Simulation summary

| formula | space group | theory | remark | result |
|---|---|---|---|---|
| CsTiSe2 | C2/c | SevenNet-0 (machine-learned potential) | - | shear modulus (Hill average) 5.09 GPa; Young's modulus (Hill average) 13.30 GPa; highest zone-centre vibration of the computed cell 319.1 cm⁻¹; Poisson's ratio (Hill average) 0.307; longitudinal speed of sound in a polycrystal 2.208 km/s; transverse speed of sound in a polycrystal 1.164 km/s |
| KRbC₂ | Pnma, #62 | GGA-PBEsol | - | shear modulus (Hill average) 8.88 GPa; Young's modulus (Hill average) 23.29 GPa; Poisson's ratio (Hill average) 0.311; longitudinal speed of sound in a polycrystal 3.596 km/s; transverse speed of sound in a polycrystal 1.883 km/s |
| Sn₂Hg₂Ag₃CuTe₈ | C2, #5 | PET-MAD-S 1.6 (machine-learned potential) | - | shear modulus (Hill average) 12.20 GPa; Young's modulus (Hill average) 33.43 GPa; highest zone-centre vibration of the computed cell 177.6 cm⁻¹; energy of mixing from Cu2HgSnTe4 and Ag2HgSnTe4 in the I-42m structure 1.113 meV/atom; Poisson's ratio (Hill average) 0.370; longitudinal speed of sound in a polycrystal 3.036 km/s |
| Ca4GeTeSe4 | I4/m | PET-OMAD-S (machine-learned potential) | - | shear modulus (Hill average) 31.03 GPa; Young's modulus (Hill average) 76.72 GPa; highest zone-centre vibration of the computed cell 211.5 cm⁻¹; energy of mixing from Ca4GeSe5 and Ca4GeTe5 in the I4 structure 6.943 meV/atom; Poisson's ratio (Hill average) 0.236; longitudinal speed of sound in a polycrystal 4.537 km/s |
| In₄Sb₃P | P4̄3m, #215 | GGA-PBEsol | - | shear modulus (Hill average) 21.68 GPa; Young's modulus (Hill average) 56.43 GPa; highest zone-centre vibration of the computed cell 273.4 cm⁻¹; energy of mixing from InP and InSb in the F-43m structure 33.26 meV/atom; Poisson's ratio (Hill average) 0.301; Vickers hardness (empirical estimate) 3.273 GPa |
| CoSrGe₂O₆ | C2/c, #15 | GGA-PBEsol | - | shear modulus (Hill average) 42.93 GPa; Young's modulus (Hill average) 113.7 GPa; largest spin moment on one atom 2.551 μB; Poisson's ratio (Hill average) 0.324; longitudinal speed of sound in a polycrystal 5.628 km/s; transverse speed of sound in a polycrystal 2.872 km/s |
| BiBa₂I | R3̄m, #166 | SevenNet-l3i5 (machine-learned potential) | doubtful: it relaxed to a cell whose proportions differ from the given one's by over 8% | shear modulus (Hill average) 6.90 GPa; Young's modulus (Hill average) 18.55 GPa; elastic constant C11 26.96 GPa; elastic constant C12 11.93 GPa; elastic constant C13 19.26 GPa; elastic constant C33 29.95 GPa |
| Hf₄NO | P2₁/c, #14 | SevenNet-0 (machine-learned potential) | - | shear modulus (Hill average) 53.15 GPa; Young's modulus (Hill average) 142.4 GPa; Poisson's ratio (Hill average) 0.340; longitudinal speed of sound in a polycrystal 4.032 km/s; transverse speed of sound in a polycrystal 1.987 km/s; elastic Debye temperature 267.6 K |